Calculated properties

HfZrTi2S8 (C2/m), sheet, 2 layers; HISS; ionization potential (IP): 7.06 eV
AgO2Rb(100) (C2/c), 9.8 Å slab; r2SCAN+D3(BJ); ionization potential (IP): 5.42 eV
zinc-blende CdSe (F-43m), (110) surface, 8.6 Å film; DFT (r2SCAN); ionization potential (IP): 6.00 eV; vs measured: CdSe (phase not stated): ionisation energy = 6.62 eV (single crystal, (110) face, 1x1 surface)
BrCs, (10-10)-oriented slab, roughly 13 angstroms thick; hybrid DFT (HSE06); ionization potential (IP): 5.47 eV
BaCINO(001) (Pnma), 11.8 Å slab; DFT (PBEsol); ionization potential (IP): 5.68 eV
Ba4SbBiO (I4mm), (100) surface, 5.2 Å film; DFT (PBEsol); ionization potential (IP): 2.29 eV
Ge2SeTe(010) (Cm), 4.0 Å slab; DFT (r2SCAN); ionization potential (IP): 5.09 eV
HgS2Te3Zn4(010) (Cm), 6.2 Å slab; DFT (LDA); ionization potential (IP): 5.50 eV
Bi5S3SbTe6, neutral S vacancy (V_{S}) (site 2 of 3) in a sheet, 30 atoms per supercell; hybrid DFT (HSE06) (remark: doubtful: the cells may differ in a second way, such as a distortion that only some of them made, so their differences needn't come from the stated change); ionization potential (IP): 5.31 eV
In8S3Se3Te2, N incorporated on the Se sublattice (N_{Se}) (site 3 of 3) in a sheet, 1 in every 6 substituted; DFT (r2SCAN) (remark: doubtful); ionization potential (IP): 5.64 eV
Cl6CsV(010) (C2/m), 10.3 Å slab; DFT (PBEsol); ionization potential (IP): 7.06 eV
In7GaSe8, neutral Se vacancy (site 1 of 4) in a sheet, 32-atom cell; hybrid DFT (HSE06) (remark: doubtful); ionization potential (IP): 5.65 eV
Cl6SrTh(10-10) (R-3), 7.8 Å slab; hybrid DFT (HSE06); ionization potential (IP): 8.81 eV
In2AlN2As (Imm2), (100) surface, 7.3 Å film; DFT (r2SCAN); ionization potential (IP): 5.42 eV
Mo2SSeTe2, neutral Te vacancy (V_{Te}) (site 2 of 2) in a sheet, 36 atoms per supercell; DFT (LDA) (remark: doubtful); ionization potential (IP): 5.34 eV
HgO3Zn2(010) (Fdd2), 10.2 Å slab; hybrid DFT (HSE06); ionization potential (IP): 6.49 eV
Bi2Sb2Sc2Te9 (Cm), freestanding sheet, 2 ML; N12; ionization potential (IP): 4.70 eV
A-type O3Y2(10-11) (P-3m1), 11.1 Å slab; DFT (PBEsol); ionization potential (IP): 1.87 eV
O3PbSn(100) (C2/m), 18.8 Å slab; DFT (r2SCAN); ionization potential (IP): 6.70 eV
NiO4Ta(110) (I41md), 11.6 Å slab; SOGGA; ionization potential (IP): 7.18 eV
CaGaI3(110) (C2/m), 6.5 Å slab; hybrid DFT (HSE06); ionization potential (IP): 6.48 eV
MgSn4ZnO6, sheet; hybrid DFT (HSE06) (remark: doubtful); ionization potential (IP): 5.59 eV
PbMn2I6 (C2/m), sheet, 1 layer; r2SCAN+D3(BJ); ionization potential (IP): 6.13 eV
scheelite-type O4VY(101) (I41/a), 13.7 Å slab; N12; ionization potential (IP): 5.84 eV
HgS(101) (P42/mnm), 14.4 Å slab; HSEsol+SOC; ionization potential (IP): 6.52 eV; vs measured: HgS (phase not stated): ionisation energy = 5.9 eV (photoelectric threshold)
C2CsPtRb(11-20) (P3m1), 8.2 Å slab; rev-vdW-DF2; ionization potential (IP): 2.44 eV
CaF6Ti(001) (Fm-3m), 8.2 Å slab; DFT (LDA); ionization potential (IP): 9.60 eV
In4P3As (P3m1), (11-20) surface, 8.4 Å film; SOGGA; ionization potential (IP): 5.24 eV
O3Pb2, (001)-oriented slab, about 9 Å thick, with tin in place of the outermost lead; DFT (r2SCAN); ionization potential (IP): 5.58 eV
AlAs3In2(10-10) (P63mc), 7.3 Å slab; DFT (PBEsol); ionization potential (IP): 4.97 eV
BeSe2Zn(010) (Pmc21), 6.6 Å slab; r2SCAN+D3(BJ); ionization potential (IP): 5.96 eV
MgMoO6Te, Ta incorporated on the Mo sublattice (Ta_{Mo}) in a sheet, 1 in every 4 substituted; DFT (r2SCAN); ionization potential (IP): 7.94 eV